{"compound": "gas-phase reaction Ru(CO)4(PF3) → Ru(CO)4 + PF3", "method": "ωB97M(2)//PBE0-D3(BJ)", "remark": "this method missed its lab check", "bond dissociation enthalpy (BDE) at 298 K [kJ mol⁻¹]": 151.5}